Calculated properties

Ni6InSnBiSb in Pmm2
functional: GGA-PBE
remark: doubtful: it includes the strain energy of another functional's geometry
ΔH_mix relative to Ni6In2BiSb (Pmm2) and Ni6Sn2BiSb (Pmm2): -3.897 meV atom⁻¹